At the optB88-vdW//rev-vdW-DF2 level, CCH2CHC* on Ru(0001) (remark: the same calculation in rev-vdW-DF2 missed its lab check) shows a ΔEf [CH4(g)/H2(g) reference] of 3.32 eV.
According to hybrid DFT (HSE06), the O-site N dopant in a-Ga2O3 (O site, originally CN = 3 with r(O–Ga) = 1.85, 1.85, 1.96 Å, EC − EF = 0, w.r.t. ½N2 and ½O2) (remark: a learned potential made the glass; not checked against measurements, and a related check on crystals missed; a single hole may be bound too weakly; one site in one model) has an E^f (q = 0) of 5.04 eV.
At the DFT (r2SCAN) level, the O-site F dopant in amorphous InGaZnO (In/Ga/Zn = 1/1/2) (O site originally coordinated by three Zn (1.93, 2.01, 2.11 Å) and one In (2.08 Å), EF at the CBM, relative to ½F2 and ½O2) (remark: a learned potential made the glass; not checked against measurements; one site in one model) shows an E^f (q = +1) of -1.17 eV.
At the RPBE//rev-vdW-DF2 level, Ta(HF)(NH)F4 adsorbed on N-terminated ε-TaN(10-11) (remark: the same calculation in rev-vdW-DF2 missed its lab check; a bond is so stretched that an adsorbate may be little more than its pieces; some starts fell apart, so it may be short-lived) shows a formation energy w.r.t. Ta(s) + HF(g) + NH3(g) + H2(g) of -7.00 eV.